DFT (PBEsol) predicts that La2Y3LuO9 [No. 156] has a computed largest gap near EF of 3.828 eV and a computed E_LUMO − E_HOMO of 3.828 eV.